With AM05, we obtain for rock-salt TiC [Fm-3m] a bulk modulus of 269 GPa. When it is measured, the bulk modulus is 242 GPa (rock-salt).
With vdW-DF-cx, we obtain for Cu [Fm-3m] a bulk modulus of 156 GPa. In the lab, Cu (Fm-3m) shows a bulk modulus of 140 GPa (fcc).